Computed values

Task: estimate the r²SCAN+rVV10 result for Ga2AlN3 (Cmc21).
Answer: volume 11.0 Å^3/atom

Q: What does r²SCANh give for MnIn17Al18P36 (Pm)?
A: The volume is 22.7 Å^3/atom.